Simulation summary

crystal  case  method  remark  result
α-cristobalite SiO2(101) with 4.9 single silanols per nm²  band of the antisymmetric Sn-O stretch of OH bonded to Sn (one mode per cell) at the reacting site before the step Sn-O-H* + HfCl4 → Sn-O-HfCl3* + HCl (earlier: SnCl4 binds at O-H and loses Cl as HCl, then H2O replaces the grafted group's Cl with OH, releasing HCl (three times)), 1.6 nm² cell  PBEsol  such values missed their lab check in r2SCAN+rVV10  harmonic vibrational wavenumber ν̃ 574 1/cm
amorphous InGaZnO4 with 6.9 OH per nm²  band of the umbrella of CH3 bonded to Sn (3 modes per cell) at the reacting site before the step O-SnMe3* + H2O → O-SnMe2(OH)* + CH4 (earlier: SnMe4 binds at O-H and loses Me as CH4), 1.2 nm² cell  r2SCAN+rVV10  such values missed their lab check in r2SCAN+rVV10; one small patch, and a learned potential made the glass  intensity-weighted ⟨ν̃_harm⟩ 1191 1/cm; harmonic band position after H → D exchange 923 1/cm